We ran r2SCAN on an O atom (bonded to 3 Ga; 3.08 Å from the defect) at an O vacancy (charge 0; the missing O was bonded to 3 Ga; nearest metals Ga at 1.3 Å, Ga at 1.7 Å, Ga at 3.0 Å, Ga at 3.2 Å and Ga at 3.3 Å) in non-crystalline Ga$_{2}$O$_{3}$ (remark: such values missed their lab check; a learned potential made the glass; includes a lasting rearrangement of the glass) and found that its quadrupole coupling C_Q of ¹⁷O is 6.54 MHz and its field-gradient asymmetry η is 0.56.

We ran RPBE on rescaled rev-vdW-DF2 geometries on subsurface interstitial O under the Si-terminated tetragonal MoSi2(112) surface (the most weakly bound atom of an adsorbed layer of 4.8 O atoms/nm² (4 per cell), with the others left on the surface, most stable site 2.15 to 4.3 Å deep) (remark: the same calculation in rev-vdW-DF2 missed its lab check on pure metals; a host atom moved far off its site) and found that its energy relative to O on the surface is 3.67 eV.

We ran DD-PBE0 on N on O's site in amorphous In-Ga-Zn oxide (In:Ga:Zn = 1:4:1) (at an O site originally bonded to Ga at 1.81 Å, Ga at 1.87 Å, Zn at 1.94 Å, Fermi level at the conduction band minimum, against ½N2 and ½O2) (remark: a learned potential made the glass; not checked against measurements, and a related check on crystals missed; one site in one model) and found that its formation energy (charge +1) is 6.44 eV and its formation energy (charge -1) is 3.18 eV.

We ran HSE06 ΔSCF on r²SCAN+rVV10 geometries on a surface In atom (bonded to 6 O; 3.7 Å below the adsorbate-free surface's top heavy atom) beside reacted InEt3 (split into C4H10In (on O) and C2H5 (on In)) on bare a-InGaZnO$_{4}$ surface (adsorbate coverage of 0.86 per nm²) (remark: its lab check passed, but had no case like this; one small patch, and a learned potential made the glass; its calibration, in a metal, may not carry over; other products may be lower) and found that its core-level In 3d5/2 binding energy (from the vacuum level of the adsorbate-free surface, calibrated to one measured line) is 450.58 eV.

We ran rev-vdW-DF2//r²SCAN+rVV10 on Ta(NtBu)(NEt2)3 adsorbed on fluorinated monoclinic ZrO2(-111), with 18.0 F per nm² (adsorbed as the whole molecule, 0.56 per square nanometre) (remark: not checked against measurements; the surface is metastable, as it has a lower form; a bond of the surface opens) and found that its adsorption energy (negative if bound) is -1.49 eV.

We ran r²SCAN+rVV10 on AlCl3 on clean Pd(111) (coverage 0.95 per nm², intact) and found that its deformation energy of the surface is 0.07 eV, its deformation energy of the adsorbate is 0.89 eV, its interaction energy of the deformed adsorbate and surface is -3.31 eV, its nonlocal dispersion term of the adsorption energy is -0.55 eV, its zero-point energy change on adsorption is 0.00 eV and its highest harmonic wavenumber of the adsorbate is 473 cm-1.

When the reaction Sn* + 4 F* + 2 Hhfac(g) → Sn vacancy + SnF2(hfac)2(g) + 2 HF(g) at a top Sn atom (originally bonded to 6 F) on SnF4(001) (1.65 nm² cell) is calculated with ωB97M-V//r²SCAN+rVV10 (remark: r2SCAN+rVV10 missed its lab check on which materials etch), the overall reaction energy per atom removed is 3.50 eV.

We ran r²SCAN+rVV10 on the reaction Mo(NtBu)2(NMe2)2 → Mo(NtBu)2(NMe2)* + NMe2* (Mo(NtBu)2(NMe2)2 = bis(tert-butylimido)bis(dimethylamido)molybdenum) at a full inhibitor layer of bis(dimethylamino)dimethylsilane (bound by SiMe2(NMe2)2 → SiC4H12N* + C2H6N*; 1.1 per nm²) on bare TiN(100) (1.78 nm² cell) (remark: not checked against measurements; a product has no bond to the surface, and might desorb) and found that its reaction energy (from the separated reactants to the adsorbed products) is -0.20 eV.